{"compound": "clean (110) surface of NiAl", "system": "C atom (in CO; bonded to O, and to Ni of the surface) of reacted W(CO)6 (split into C5O5W (on Al and Ni) and CO (on Ni)), coverage 1.08 per nm²", "method": "r2SCAN+rVV10", "remark": "other products may be lower", "d(C–O) [Å]": 1.15, "C(adsorbate)-Ni(surface) bond distance [Å]": 1.75, "z coordinate relative to the highest non-hydrogen atom of the slab without adsorbate [Å]": 1.8}
{"compound": "amorphous InGaZnO4 with 6.9 OH per nm²", "system": "C atom (bonded to O and 2 C) of intact adsorbed hexafluoroacetylacetone (enol), coverage 0.86 per nm²", "method": "r2SCAN+rVV10", "remark": "one small patch, and a learned potential made the glass; the surface is metastable, as it has a lower form; at best metastable, as a reacted form is lower; a bond of the surface opens", "d(C–O) [Å]": 1.33, "minimum C–C bond length [Å]": 1.33, "d_max(C–C) [Å]": 1.51, "z coordinate relative to the highest non-hydrogen atom of the slab without adsorbate [Å]": 1.2}
{"compound": "Ir(111), with a quarter layer of O in fcc hollows (2×2)", "system": "C atom (bonded to O and S, and to Ir of the surface) of intact adsorbed COS, coverage 0.98 per nm²", "method": "r2SCAN+rVV10", "remark": "at best metastable, as a reacted form is lower", "d(C–O) [Å]": 1.19, "d(C–S) [Å]": 1.77, "C(adsorbate)-Ir(surface) bond distance [Å]": 2.11, "z coordinate relative to the highest non-hydrogen atom of the slab without adsorbate [Å]": 0.9}
{"compound": "α-cristobalite SiO2(101) with 2.4 OSiMe3 and 2.4 OH per nm²", "system": "C atom (in C5H2F6O2; bonded to O and 2 C, and to C of the surface) of reacted hexafluoroacetylacetone (enol) (turned into C6H5F6O2 (with CH3 from the slab, on Si)), coverage 0.61 per nm²", "method": "r2SCAN+rVV10", "remark": "one of several forms of this termination; other products may be lower", "d(C–O) [Å]": 1.43, "minimum C–C bond length [Å]": 1.51, "d_max(C–C) [Å]": 1.54, "C–C(surface) bond distance [Å]": 1.52, "z coordinate relative to the highest non-hydrogen atom of the slab without adsorbate [Å]": -0.6}
{"compound": "bare Co(0001)", "system": "C atom (in C8H10O2Ru; bonded to O and Ru, and to 3 Co of the surface; one of 2 alike) of the adsorbed product of the step Ru(dmbd)(CO)3 → Ru(dmbd)(CO)2* + CO* (dmbd = 2,3-dimethylbutadiene), coverage 1.19 per nm²", "method": "r2SCAN+rVV10", "remark": "the product may have lower forms", "d(C–O) [Å]": 1.23, "d(C–Ru) [Å]": 1.98, "shortest C(adsorbate)–Co(surface) bond length [Å]": 2.03, "d_max(C–Co) to the surface [Å]": 2.15, "z coordinate relative to the highest non-hydrogen atom of the slab without adsorbate [Å]": 1.6}
{"compound": "(0001)-oriented β-Si3N4 with surface concentrations of 6.0 × 10¹⁴ NH2/cm² and 6.0 × 10¹⁴ NH/cm²", "system": "C atom (in C12H27HfO3; bonded to O and 3 C; one of 3 alike) of the adsorbed product of the step N-H* + Hf(OtBu)4 → N-Hf(OtBu)3* + tBuOH, coverage 0.67 per nm²", "method": "r2SCAN+rVV10", "remark": "the product may have lower forms", "d(C–O) [Å]": 1.42, "minimum C–C bond length [Å]": 1.52, "d_max(C–C) [Å]": 1.53, "z coordinate relative to the highest non-hydrogen atom of the slab without adsorbate [Å]": 3.2}
{"compound": "bare Ru(0001)", "system": "C atom (in C4O4W; bonded to O and W, and to 2 Ru of the surface; one of 2 alike) of the adsorbed product of the step W(CO)5* → W(CO)4* + CO* (earlier: W(CO)6 dissociates at its bond to CO), coverage 0.99 per nm²", "method": "r2SCAN+rVV10", "remark": "the product may have lower forms", "d(C–O) [Å]": 1.23, "d(C–W) [Å]": 2.05, "shortest C(adsorbate)–Ru(surface) bond length [Å]": 2.09, "d_max(C–Ru) to the surface [Å]": 2.51, "z coordinate relative to the highest non-hydrogen atom of the slab without adsorbate [Å]": 1.9}
{"compound": "bare RuAl(110)", "system": "C atom (in C5CrO5; bonded to O and Cr, and to 2 Ru and Al of the surface; one of 2 alike) of reacted Cr(CO)6 (split into C5CrO5 (on Al and Ru) and CO (on Al and Ru)), coverage 1.00 per nm²", "method": "r2SCAN+rVV10", "remark": "other products may be lower", "d(C–O) [Å]": 1.24, "d(C–Cr) [Å]": 1.97, "shortest C(adsorbate)–Ru(surface) bond length [Å]": 2.19, "d_max(C–Ru) to the surface [Å]": 2.21, "C(adsorbate)-Al(surface) bond distance [Å]": 2.21, "z coordinate relative to the highest non-hydrogen atom of the slab without adsorbate [Å]": 1.6}
{"compound": "clean (001) face of TiSi2 in the C54 structure", "system": "C atom (in CO; bonded to O, and to Ti of the surface) of reacted CoCp(CO)2 (split into C5H5Co (on Si and Ti), CO (on Ti) and CO (on Si and Ti)), coverage 0.64 per nm²", "method": "r2SCAN+rVV10", "remark": "the thin slab distorts; the surface is metastable, as it has a lower form; other products may be lower", "d(C–O) [Å]": 1.15, "C(adsorbate)-Ti(surface) bond distance [Å]": 2.09, "z coordinate relative to the highest non-hydrogen atom of the slab without adsorbate [Å]": 2.0}
{"compound": "monoclinic HfO2", "space_group": "P21/c", "system": "C on O's site next to Mg on Hf's site, charge -2, at a 3-fold site of O, C1 symmetry", "method": "r²SCAN", "bond length r(C–O) in the defect centre [Å]": 1.588, "total spin moment m_spin [Bohr magnetons]": 0}
{"compound": "clean (100) surface of TiN", "system": "C atom (bonded to O and Ru, and to Ti of the surface; one of 2 alike) of intact adsorbed tricarbonyl(2,3-dimethylbutadiene)ruthenium, coverage 0.86 per nm²", "method": "r2SCAN+rVV10", "d(C–O) [Å]": 1.22, "d(C–Ru) [Å]": 1.92, "C(adsorbate)-Ti(surface) bond distance [Å]": 2.29, "z coordinate relative to the highest non-hydrogen atom of the slab without adsorbate [Å]": 2.0}
{"compound": "alpha-Al2O3", "system": "complex of a substitutional hafnium impurity at the aluminum site and a substitutional carbon impurity at the oxygen site (HfAl–CO), charge +1, C1 symmetry", "method": "PBEsol at r2SCAN's lattice", "bond length r(C–O) in the defect centre [Å]": 1.664}
{"compound": "clean (10-10) surface of AlN", "system": "C atom (bonded to O, and to Al of the surface) of intact adsorbed CO, coverage 1.08 per nm²", "method": "r2SCAN+rVV10", "d(C–O) [Å]": 1.13, "C(adsorbate)-Al(surface) bond distance [Å]": 2.15, "z coordinate relative to the highest non-hydrogen atom of the slab without adsorbate [Å]": 1.7}
{"compound": "clean Si(100)-p(2×2) with buckled dimers", "system": "C atom (in CO; bonded to O, and to Si of the surface) of reacted Mo(CO)6 (split into C5MoO5 (on Si) and CO (on Si)), coverage 0.85 per nm²", "method": "r2SCAN+rVV10", "remark": "other products may be lower", "d(C–O) [Å]": 1.14, "C(adsorbate)-Si(surface) bond distance [Å]": 1.85, "z coordinate relative to the highest non-hydrogen atom of the slab without adsorbate [Å]": 1.0}
{"compound": "clean NiSi(010) surface (indexed in Pnma with b as the shortest axis)", "system": "C atom (in C2F3O; bonded to O and C, and to Si and Ni of the surface) of reacted CF3COOH (split into OH (on Si) and C2F3O (on Ni and Si)), coverage 0.89 per nm²", "method": "r2SCAN+rVV10", "remark": "the thin slab distorts; the surface is metastable, as it has a lower form; other products may be lower", "d(C–O) [Å]": 1.39, "bond length d(C-C) [Å]": 1.50, "C(adsorbate)-Si(surface) bond distance [Å]": 1.86, "C(adsorbate)-Ni(surface) bond distance [Å]": 2.11, "z coordinate relative to the highest non-hydrogen atom of the slab without adsorbate [Å]": 1.3}
{"compound": "gaseous tris(acetylacetonato)iridium (Ir(acac)3)", "system": "C atom (bonded to O and 2 C; one of 6 alike), isolated molecule", "method": "r2SCAN+rVV10", "d(C–O) [Å]": 1.28, "minimum C–C bond length [Å]": 1.40, "d_max(C–C) [Å]": 1.50}
{"compound": "pristine Cu(111)", "system": "C atom (bonded to O and 2 C) of intact adsorbed acetone, coverage 1.14 per nm²", "method": "r2SCAN+rVV10", "d(C–O) [Å]": 1.23, "bond length d(C-C) [Å]": 1.49, "z coordinate relative to the highest non-hydrogen atom of the slab without adsorbate [Å]": 3.2}
{"compound": "pristine Rh(111)", "system": "C atom (in CO; bonded to O, and to 3 Rh of the surface) of the adsorbed product of the step CoCp(CO)2 → Co(C5H5)(CO)* + CO*, coverage 1.01 per nm²", "method": "r2SCAN+rVV10", "remark": "the product may have lower forms", "d(C–O) [Å]": 1.19, "shortest C(adsorbate)–Rh(surface) bond length [Å]": 2.05, "d_max(C–Rh) to the surface [Å]": 2.07, "z coordinate relative to the highest non-hydrogen atom of the slab without adsorbate [Å]": 1.4}